Calculated properties

Measurements on Sn (white (β), I41/amd) find a density of 7.28 g/cm³ (298 K). Within PBEsol, Sn (Cmcm) is found to have a density of 5.235 g/cm³, a mean distance to the nearest neighbour of 2.818 Å, a lattice constant a of 4.622 Å, a lattice constant b of 12.84 Å, a lattice constant c of 15.23 Å and a mean distance from Sn to its 4 nearest neighbours of 2.836 Å.

Within r2SCAN, GaAlRu8TaZr5 (P2/m) is found to have a density of 9.910 g/cm³, a mean distance to the nearest neighbour of 2.705 Å, a lattice constant a of 7.802 Å, a lattice constant b of 4.501 Å, a lattice constant c of 7.805 Å and a β of the conventional cell of 109.5 °.

Within HSE06, SrScAgTe3 (Cmcm) is found to have a density of 5.912 g/cm³, a mean distance to the nearest neighbour of 2.893 Å, a lattice constant a of 4.342 Å, a lattice constant b of 14.53 Å, a lattice constant c of 11.10 Å and a mean distance from Ag to its 4 nearest neighbours of 2.757 Å.

BeMgGe2P4 (I-4) was studied in r2SCAN, where its density equals 3.188 g/cm³, its mean distance to the nearest neighbour equals 2.281 Å, its lattice constant a equals 5.424 Å, its lattice constant c equals 10.71 Å and its mean distance from Ge to its 4 nearest neighbours equals 2.339 Å.

Mn5Te6 (R-3) was studied in PBEsol, where its density equals 7.362 g/cm³, its mean distance to the nearest neighbour equals 2.713 Å, its lattice constant a equals 6.910 Å, its lattice constant c equals 17.02 Å and its mean distance from Mn to its 7 nearest neighbours equals 2.728 Å.

NiCu3Ca4Si8 (C2/m) was studied in PBEsol, where its density equals 3.738 g/cm³, its mean distance to the nearest neighbour equals 2.503 Å, its lattice constant a equals 22.62 Å, its lattice constant b equals 3.873 Å, its lattice constant c equals 6.734 Å and its β of the conventional cell equals 107.2 °.

Within r2SCAN, YLa3Te4O4 (C2) is found to have a density of 6.495 g/cm³, a mean distance to the nearest neighbour of 2.514 Å, a lattice constant a of 6.304 Å, a lattice constant b of 13.92 Å, a lattice constant c of 6.292 Å and a β of the conventional cell of 90.36 °.

Within PBEsol, Al2NiCuAg4Te8 (C2) is found to have a density of 6.019 g/cm³, a mean distance to the nearest neighbour of 2.555 Å, a lattice constant a of 8.634 Å, a lattice constant b of 12.03 Å, a lattice constant c of 8.648 Å and a β of the conventional cell of 90.16 °.

CrNbC2 (P4/mmm) was studied in PBEsol, where its density equals 7.051 g/cm³, its mean distance to the nearest neighbour equals 2.137 Å, its mean distance from Nb to its 6 nearest neighbours equals 2.151 Å and its mean distance from Cr to its 6 nearest neighbours equals 2.151 Å.

ordered Al0.125In0.875 (P-6m2) was studied in PBEsol, where its density equals 6.993 g/cm³, its mean distance to the nearest neighbour equals 3.231 Å, its lattice constant a equals 6.517 Å, its lattice constant c equals 5.363 Å, its mean distance from Al to its 12 nearest neighbours equals 3.256 Å and its mean distance from In to its 12 nearest neighbours equals 3.269 Å.

Within r2SCAN, Sc6O4N (C2) is found to have a density of 4.311 g/cm³, a mean distance to the nearest neighbour of 2.190 Å, a lattice constant a of 5.481 Å, a lattice constant b of 9.484 Å, a lattice constant c of 5.465 Å and a β of the conventional cell of 109.4 °.

Au3AgO6 (P1) was studied in HSE06, where its density equals 10.01 g/cm³, its mean distance to the nearest neighbour equals 1.965 Å, its lattice constant a equals 3.919 Å, its lattice constant b equals 5.573 Å, its lattice constant c equals 6.694 Å and its mean distance from Ag to its 4 nearest neighbours equals 2.029 Å.

Within r2SCAN, Ta3VTi2Ge3 (Amm2) is found to have a density of 10.48 g/cm³, a mean distance to the nearest neighbour of 2.570 Å, a lattice constant a of 3.515 Å, a lattice constant b of 11.92 Å, a lattice constant c of 6.866 Å and a mean distance from Ti to its 12 nearest neighbours of 2.868 Å.

Within HSE06, Zn3STe2 (Cc) is found to have a density of 5.210 g/cm³, a mean distance to the nearest neighbour of 2.461 Å, a lattice constant a of 7.227 Å, a lattice constant b of 12.53 Å, a lattice constant c of 7.212 Å and a β of the conventional cell of 109.3 °.

Within HSE06, Mg2Hg3Te3SSe (C2221) is found to have a density of 6.107 g/cm³, a mean distance to the nearest neighbour of 2.657 Å, a lattice constant a of 6.308 Å, a lattice constant b of 31.23 Å, a lattice constant c of 6.316 Å and a mean distance from S to its 4 nearest neighbours of 2.605 Å.

Within r2SCAN, Ti3RhIr8 (P2/m) is found to have a density of 17.34 g/cm³, a mean distance to the nearest neighbour of 2.716 Å, a lattice constant a of 5.443 Å, a lattice constant b of 3.846 Å, a lattice constant c of 8.601 Å and a β of the conventional cell of 108.3 °.

TaNb5S8 (Pm) was studied in r2SCAN, where its density equals 5.515 g/cm³, its mean distance to the nearest neighbour equals 2.476 Å, its lattice constant a equals 9.613 Å, its lattice constant b equals 3.384 Å, its lattice constant c equals 9.632 Å and its β of the conventional cell equals 119.9 °.

Experimentally, TiNa2F6 (hexagonal, P-3m1) has a density of 2.78 g/cm³. Within PBEsol, TiNa2F6 (P-31m) is found to have a density of 2.959 g/cm³, a mean distance to the nearest neighbour of 1.974 Å, a lattice constant a of 5.398 Å, a lattice constant c of 4.622 Å and a mean distance from Na to its 6 nearest neighbours of 2.301 Å.

ordered Mg0.5Zn0.375Cd0.125S (P1) was studied in HSE06, where its density equals 3.131 g/cm³, its mean distance to the nearest neighbour equals 2.389 Å, its lattice constant a equals 7.560 Å, its lattice constant b equals 7.569 Å, its lattice constant c equals 7.923 Å and its mean distance from Cd to its 4 nearest neighbours equals 2.525 Å.

Within HSE06, Li2Al2Se3S (C2) is found to have a density of 3.146 g/cm³, a mean distance to the nearest neighbour of 2.360 Å, a lattice constant a of 12.01 Å, a lattice constant b of 5.818 Å, a lattice constant c of 5.760 Å and a β of the conventional cell of 117.9 °.

Within r2SCAN, Ba2Sr2ZnHgBi4 (Cm) is found to have a density of 7.050 g/cm³, a mean distance to the nearest neighbour of 3.135 Å, a lattice constant a of 18.73 Å, a lattice constant b of 4.914 Å, a lattice constant c of 7.942 Å and a β of the conventional cell of 90.78 °.

Within PBEsol, LuYLi2S4 (I-4m2) is found to have a density of 4.362 g/cm³, a mean distance to the nearest neighbour of 2.656 Å, a lattice constant a of 5.330 Å, a lattice constant c of 10.88 Å, a mean distance from Lu to its 6 nearest neighbours of 2.657 Å and a mean distance from Y to its 6 nearest neighbours of 2.677 Å.

Within r2SCAN, Ni2Cu2PdSc (Imm2) is found to have a density of 8.420 g/cm³, a mean distance to the nearest neighbour of 2.524 Å, a lattice constant a of 4.790 Å, a lattice constant b of 4.806 Å, a lattice constant c of 6.783 Å and a mean distance from Ni to its 6 nearest neighbours of 2.400 Å.

Within r2SCAN, Sc4Sr2SO7 (C2/m) is found to have a density of 4.311 g/cm³, a mean distance to the nearest neighbour of 2.177 Å, a lattice constant a of 10.91 Å, a lattice constant b of 3.288 Å, a lattice constant c of 10.72 Å and a β of the conventional cell of 91.82 °.

Within HSE06, ordered Cs0.5Rb0.5KLu2P2O (Amm2) is found to have a density of 5.329 g/cm³, a mean distance to the nearest neighbour of 2.695 Å, a lattice constant a of 6.406 Å, a lattice constant b of 6.407 Å, a lattice constant c of 17.50 Å and a mean distance from Rb to its 14 nearest neighbours of 3.789 Å.

Within r2SCAN, Sr3SiN3 (R-3) is found to have a density of 4.334 g/cm³, a mean distance to the nearest neighbour of 2.126 Å, a lattice constant a of 9.565 Å, a lattice constant c of 9.660 Å and a mean distance from Si to its 3 nearest neighbours of 1.781 Å.

Mo2VNbF12 (I4/mmm) was studied in r2SCAN (remark: not the ground state; doubtful: two programs disagree under PBEsol), where its density equals 3.476 g/cm³, its mean distance to the nearest neighbour equals 2.014 Å and its mean distance from V to its 6 nearest neighbours equals 2.053 Å.

Within r2SCAN, PdAg5Pt2Mg4 (Cm) is found to have a density of 9.377 g/cm³, a mean distance to the nearest neighbour of 2.773 Å, a lattice constant a of 7.881 Å, a lattice constant b of 8.268 Å, a lattice constant c of 6.472 Å and a β of the conventional cell of 107.9 °.

Pb3GeSn8S8Te2Se2 (Cm) was studied in r2SCAN, where its density equals 5.542 g/cm³, its mean distance to the nearest neighbour equals 2.691 Å, its lattice constant a equals 6.242 Å, its lattice constant b equals 18.09 Å, its lattice constant c equals 12.27 Å and its β of the conventional cell equals 90.67 °.

As measured, Ir2Eu (Fd-3m) has a = 7.566 Å (C15 Laves phase (Cu2Mg type)). C15 Ir2Eu was studied in PBEsol, where its density equals 16.56 g/cm³, its mean distance to the nearest neighbour equals 2.823 Å, its lattice constant a equals 7.550 Å and its mean distance from Ir to its 6 nearest neighbours equals 2.669 Å.

SnCo8Ta3 (R3m) was studied in PBEsol, where its density equals 12.70 g/cm³, its mean distance to the nearest neighbour equals 2.469 Å, its lattice constant a equals 4.712 Å, its lattice constant c equals 23.11 Å and its mean distance from Co to its 6 nearest neighbours equals 2.357 Å.

Within r2SCAN, WNi3Pt3Cu5 (Cm) is found to have a density of 13.82 g/cm³, a mean distance to the nearest neighbour of 2.532 Å, a lattice constant a of 11.31 Å, a lattice constant b of 3.743 Å, a lattice constant c of 7.170 Å and a β of the conventional cell of 90.77 °.